{"compound": "ordered Ga₀.₁₂₅Al₀.₈₇₅N", "space_group": "Cm", "system": "substitutional arsenic impurity at the nitrogen site, chemically ordered alloy, host site 2a with 3 Al/1 Ga coordination, d_avg = 1.91 Å, Δμ = 0 relative to the pure elements", "method": "r²SCAN with HSE06 band edges", "remark": "not checked against measurements", "defect formation energy with E_F halfway between the VBM and CBM [eV]": 5.42, "equilibrium charge state for a mid-gap Fermi level [e]": 0.00}
{"compound": "NbSi₂", "space_group": "P6₂22", "system": "V_Nb–V_Si complex", "method": "PBEsol + transition-state theory with r²SCAN vibrations", "remark": "the same calculation in r2SCAN missed its lab check on diffusion in compounds; a lower path may exist", "lg D of the migrating defect in the [001] direction (c axis), D in cm² s⁻¹, 300 °C": -22.3}
{"compound": "wurtzite Al0.67Sc0.33N with In on 2.08% of the cation sites", "system": "stress-free, one quasi-random Al31Sc16InN48 cell, lowest unconstrained path found for polarization reversal in 48 formula units", "method": "r²SCAN+rVV10", "remark": "not checked against measurements", "polarisation switching barrier [meV per formula unit]": 68.8}
{"compound": "Al-terminated C15 Al2La(111) with a flat, clean surface", "system": "cut with its top layer 1.76 Å above the next (La) layer, primitive surface cell", "method": "r2SCAN", "remark": "not checked against measurements", "electron interband reflection coefficient": 0.19}